Q: What does WC give for Ir<sub>3</sub>Ni in P4/mmm?
A: The DOS near E<sub>F</sub> (about ±0.2 eV) is 1.132 states/eV per atom and the average Fermi velocity is 4.059 10⁵ m/s.